Calculations on an adsorbed Nb atom on the Si termination of C40 NbSi2(10-11) (ideal cut) with DFT-PBEsol (remark: not checked against measurements; its lowest form is Nb on Si's site plus Si adatom; may depend on the cell's size; uses lower magnetic states in which it wasn't relaxed; another, rearranged cut of this plane is lower; this ideal face wouldn't be stable in equilibrium) yield an E_f,eff (300 °C, stoichiometric bulk reference) of 0.68 eV.
Calculations on complex of one Al atom on an Zr site and one Zr vacancy in ZrAl3 (No. 139) (D023 structure) with RPBE (remark: the same calculation in r2SCAN missed its lab check on diffusion in compounds) yield a defect formation energy (effective), E_f^eff, for the on-stoichiometry crystal at 300 °C of 3.18 eV.
With RPBE, we obtain for an adsorbed silicon atom on the Si-terminated surface of (10-12)-oriented C40 TaSi2 (ideal cut, lowest-energy termination) (remark: not checked against measurements; uses lower magnetic states in which it wasn't relaxed; this ideal face wouldn't be stable in equilibrium) an E_f,eff (300 °C, stoichiometric bulk reference) of -0.18 eV.
With DFT-r2SCAN, we obtain for interstitial Pd in Pd2Al3 (P-3m1) (remark: not checked against measurements) a defect formation energy (effective), E_f^eff, for the on-stoichiometry crystal at 300 °C of 0.60 eV.
With DFT-PBEsol, we obtain for the silicon monovacancy on the mixed silicon–titanium termination of FeB-type TiSi(010) (ideal cut) (remark: not checked against measurements; this ideal face wouldn't be stable in equilibrium) an E_f,eff (300 °C, stoichiometric bulk reference) of 1.37 eV.
Calculations on the Ni vacancy on the Al-terminated (210) surface of CsCl-type NiAl (ideal cut, lowest-energy termination) with RPBE (remark: not checked against measurements) yield an E_f,eff (300 °C, stoichiometric bulk reference) of 0.52 eV.
With DFT-PBEsol, we obtain for the Si adatom on Si/V-terminated C40 VSi2(0001) (ideal cut) (remark: not checked against measurements; uses lower magnetic states in which it wasn't relaxed; this ideal face wouldn't be stable in equilibrium) an E_f,eff (300 °C, stoichiometric bulk reference) of 0.28 eV.
Calculations on a vacancy on the Mo sublattice in Mo5Si3 (No. 140) with RPBE (remark: the same calculation in r2SCAN missed its lab check on diffusion in compounds) yield a defect formation energy (effective), E_f^eff, for the on-stoichiometry crystal at 300 °C of 1.00 eV.
With RPBE, we obtain for a vacancy on the Ta sublattice in TaAl3 (No. 139) (D022 structure) (remark: the same calculation in r2SCAN missed its lab check on diffusion in compounds) a defect formation energy (effective), E_f^eff, for the on-stoichiometry crystal at 300 °C of 1.16 eV.
With DFT-PBEsol, we obtain for the Ti vacancy on Al/Ti-terminated Cmmm Al2Ti(010) (ideal cut, lowest-energy termination, with the a axis shorter than b) (remark: not checked against measurements; uses lower magnetic states in which it wasn't relaxed) an E_f,eff (300 °C, stoichiometric bulk reference) of 0.37 eV.
With DFT-r2SCAN, we obtain for a vacancy on the Al sublattice in NbAl3 (No. 139) (D022 structure) (remark: this method missed its lab check on diffusion in compounds) a defect formation energy (effective), E_f^eff, for the on-stoichiometry crystal at 300 °C of 2.08 eV.
Calculations on the Al vacancy on Al-terminated L10 TiAl(001) (ideal cut, lowest-energy termination) with RPBE (remark: not checked against measurements) yield an E_f,eff (300 °C, stoichiometric bulk reference) of 0.72 eV.